DFT results

When Hf2Ta2Rh (space group I4/mmm, tetragonal) is calculated with DFT (r2SCAN), the intermediate-to-maximum principal plasma frequency ratio is 1, the α_sol (flat surface) is 37 %, the light transmittance τv of a layer of thickness 200 nm under daylight illumination is 0.00 %, the localised surface plasmon Q factor (−ε1/ε2) for 555 nm light is 0.03, the reflectivity at 555 nm is 53 % and the ΔR between polarizations at 555 nm is 2 points. When Sc2TiPt3 (space group Immm, orthorhombic) is calculated with DFT (r2SCAN), the formation energy per atom is -1.2 eV atom⁻¹.